Computed values

0°-aligned WS2/WS2 bilayer (bottom layer AbA, top layer BcB), biaxially strained by +1%, stacking written from the bottom layer up, anion sites capitalized by DFT (LDA) (remark: not checked against measurements) → valence band edge Ev relative to the vacuum above the top surface -5.454 eV, conduction band minimum relative to the top vacuum level -4.246 eV
α-In2Se3-type In2S3 monolayer, biaxially strained by +2%, initialized in a polar state and then relaxed, six-coordinate metal layer above the four-coordinate one by DFT (r2SCAN) (remark: not checked against measurements) → valence band edge Ev relative to the vacuum above the top surface -7.467 eV, conduction band minimum relative to the top vacuum level -5.961 eV